Formula, System, Functional, Result
fluorite-type PtSn2, -, OFR2, density of states within about 0.4 eV of the Fermi level 0.357 states/eV per atom
celestine (SrSO4), "(001) face, 3.4 Å film", HSEsol, computed band gap 6.11 eV